We ran transition-state theory on r2SCAN+rVV10 (no better than guessing on published processes) on the initial uptake of MoCl5 after the inhibitor tris(dimethylamino)(methyl)silane (100 Pa; a full layer wherever it stays) on bare Mo(110) versus amorphous SiO2 with 4.1 OH per nm² (precursor at 10 Pa) (remark: this method missed its lab check on sticking probabilities; first steps on ideal surfaces, not a film's selectivity; one patch of a glass that a learned potential made; the slab has a lower form; this approach missed its lab check on selectivity; uptake on Mo(110) may be too high; uptake on SiO2 is rough) and found that its log10 of the uptake rate on Mo(110) over that on SiO2 (250 °C) is 3.4 and its log10 of the uptake rate on Mo(110) over that on SiO2 (400 °C) is 3.6.